clean Si(100)-p(2×2) (buckled dimers) + 3.4 HF/nm², recoil ejection of SiF from the surface, SiF recoiling as a unit along the outward normal, bound to the surface by 3 Si–Si bonds, its Si initially 1.51 Å below the uppermost atom, 1.18 nm² supercell at 0 K by r²SCAN -> mean length of its Si-Si bonds to the surface (before the kick) 2.37 Å, Si-F bond length within the group (before the kick) 1.62 Å, summed Bader atomic charges of the moiety before the momentum kick -0.08 e